Calculated properties

| crystal | space group | method | result |
|---|---|---|---|
| La5Au2Sb | I4/mcm | r²SCAN | electric field gradient (EFG) V_zz at gold nuclei 7.38 ×10²¹ V/m²; asymmetry parameter of the electric field gradient at Au 0.56; absolute value of the nuclear quadrupole coupling constant of gold 97.6 MHz; highest ν_NQR(Au) 51.3 MHz |
| Ca2VWO6 | I4/m | r2SCAN+U shifted to the HSE06 gap | n_∞ 2.58; high-frequency dielectric constant 6.70; n at 589 nm 3.79; Δn (long-wavelength limit) 0.358; birefringence at 589 nm 2.767; photon energy hν at the 1 per micron onset of direct absorption 1.32 eV |
| Sc4CSb2N | P-3m1 | r²SCAN | VLT (10 nm film) 33 % |
| Cu2WS4 on Bi2Se3 | - | r2SCAN+rVV10 with HSE06 band edges | conduction band offset (Cu2WS4 relative to Bi2Se3) 1.608 eV |